DFT results

At the DFT-PBE level, K3AgCrSeO8 in P3m1 (remark: doubtful: the cell and its end members may not have kept one structure) shows an energy of mixing from K3AgCr2O8 and K3AgSe2O8 in the P-3m1 structure of -0.589 meV/atom.